First-principles data

amorphous indium zinc oxide with an atomic In:Zn ratio of 2:1, O atom (bonded to 4 In; 3.54 Å from the defect) at an O vacancy (charge +2; the missing O was bonded to 2 In and 2 Zn; nearest metals Zn at 2.1 Å, In at 2.4 Å, Zn at 2.5 Å, In at 2.7 Å and In at 3.2 Å) by DFT (r2SCAN) (remark: such values missed their lab check; a learned potential made the glass; the sign means little, as η is near 1) → ¹⁷O quadrupole coupling constant (C_Q) -2.18 MHz, EFG asymmetry parameter η 0.92